formula  case  theory  remark  average high-frequency dielectric constant ε∞
tetragonal (P42/nmc) ZrO2 with Ti on 3.12% of the cation sites  stress-free, one quasi-random Zr31TiO64 cell  PBEsol  not checked against measurements  5.62
tetragonal (P42/nmc) ZrO2 with Nb on 12.5% of the cation sites and compensating vacancies on 3.12% of the cation sites  stress-free, one quasi-random Zr27Nb4O64 cell  PBEsol  not checked against measurements; the tetragonal cell is distorted, and is tetragonal only on average  5.69
tetragonal polymorph of Hf0.5Zr0.5O2 (P42/nmc) with 12.5% of its cation sites taken by Al and 6.25% by W  σ = 0, single SQS configuration, Hf13Zr13Al4W2O64  r2SCAN  not checked against measurements; the tetragonal cell is distorted, and is tetragonal only on average  4.76
Ce-doped tetragonal Hf0.25Zr0.75O2 (P42/nmc) with 3.12% of the cation sites substituted  σ = 0, single SQS configuration, Zr24Hf7CeO64  PBEsol  not checked against measurements  5.58
Nb,N-codoped monoclinic Hf0.5Zr0.5O2 (P21/c) with Nb on 6.25% of cation sites and N on 3.12% of anion sites  σ = 0, single SQS configuration, Hf15Zr15Nb2O62N2  PBEsol  not checked against measurements  5.36
tetragonal (P42/nmc) ZrO2 with Al on 6.25% of the cation sites, Ga on 6.25% of the cation sites and compensating vacancies on 3.12% of the O sites  stress-free, one quasi-random Zr28Al2Ga2O62 cell  r2SCAN  not checked against measurements; the tetragonal cell is distorted, and is tetragonal only on average  4.84
polar o-phase of HfO2 (space group Pca2_1) doped with Mo at 12.5% of cation sites and charge-balanced by vacancies on 6.25% of cation sites  σ = 0, single SQS configuration, Hf26Mo4O64  HSE06  not checked against measurements  4.51
t-phase ZrO2 (P42/nmc) doped with 3.12% Al (cation-site basis) and 1.56% F (anion-site basis)  σ = 0, single SQS configuration, Zr31AlO63F  PBEsol  not checked against measurements  5.49
polar orthorhombic (Pca21) Hf0.5Zr0.5O2 with B on 6.25% of the cation sites and compensating vacancies on 1.56% of the O sites  stress-free, one quasi-random Hf15Zr15B2O63 cell  r2SCAN+rVV10  not checked against measurements  4.73
Zr:HfO2 in the monoclinic P21/c structure at 50% cation substitution, the dopants filling consecutive adjacent cation planes normal to the polar phase's c axis  variable-cell relaxation to zero stress, Hf16Zr16O64 supercell  LDA  not checked against measurements  5.14
polar orthorhombic (Pca21) ZrO2 with Sr on 3.12% of the cation sites and W on 3.12% of the cation sites  stress-free, one quasi-random Zr30SrWO64 cell  r2SCAN+rVV10  not checked against measurements  5.08